Simulation summary

crystal; symmetry; functional; ΔHf [eV atom⁻¹]
Pb3O2; Pbcm, no. 57; r2SCAN+rVV10; -1.00